{"compound": "hexagonal CuAuAl₂O₄", "space_group": "P6̄m2", "system": "SL with (m, n) = (1, 1)", "method": "PET-OMat-S (machine-learned potential)", "B0 [GPa]": 169}
{"compound": "tetragonal Zr₂TiCu", "space_group": "P4/mmm", "method": "PET-OMAD-S (machine-learned potential)", "B0 [GPa]": 103}